Crystal & Space group & System & Method & Result \\
\hline
AgTe$_3$ & R3m, rhombohedral & on the lattice of InTe3 & PBEsol & electronic density of states near the Fermi level (within about 0.2 eV) 0.618 states/eV per atom; avg. Fermi velocity v$_F$ 5.629 10⁵ m/s \\
Pt$_4$Au$_3$ & R3m, rhombohedral & +3% uniaxial strain along [0001] & LDA & electronic density of states near the Fermi level (within about 0.2 eV) 0.873 states/eV per atom; uniaxial stress (tension positive) 5.271 GPa \\